Calculated properties

According to DFT-r2SCAN, the (1 1 0) surface of Ti4RuAg (No. 123) (film thickness 4.2 Å) has a mean distance to the nearest neighbour of 2.577 Å, a distance between the film's outermost nuclei of 2.003 Å and a shortest distance between two atoms of 2.466 Å.